{"formula": "Ag-doped Σ9 (114)[1-10] symmetric tilt grain boundary in bcc Mo", "case": "1.19 solute atoms per nm²", "xc": "DFT-r2SCAN", "remark": "this method missed its lab check", "impurity segregation energy at its preferred segregation site, relative to its preferred site in bulk molybdenum (negative if bound) [eV]": -1.36}